First-principles data

formula; symmetry; method; bulk modulus K [GPa]; experiment
ordered Hg0.5Zn0.5Se; P3m1, #156; PET-OMAD-S (machine-learned potential); 55; -
In6ScLa; P4/mmm, #123; SevenNet-l3i5 (machine-learned potential); 52; -
SnHgAu2; P-6m2, #187; MACE-MPA-0 (machine-learned potential); 65; -
In3P2As; Pmn21; GFN1-xTB (tight binding); 62; -
ordered ZnS0.625Se0.375; P3m1, #156; Stillinger-Weber (force field); 84; -
Nb2LiO5; Cmmm, #65; DFT-PBEsol; 191; -
TiHf2O6; Immm, #71; MACE-MPA-0 (machine-learned potential); 246; -
zinc-blende ZnS; -; DFT-PBEsol; 79; bulk modulus 77.1 GPa (sphalerite, 298 K, adiabatic, from single-crystal constants)
ordered Cd0.4Zn0.6S0.6Se0.4; R3m, #160; PET-MAD-S 1.6 (machine-learned potential); 61; -
VTi3O8; P-4m2, #115; PET-OMat-S (machine-learned potential); 174; -
MgZnO2; R-3m; MACE-MPA-0 (machine-learned potential); 161; -
AsSbSe2Te; R3m, #160; PBE+D3(BJ); 44; -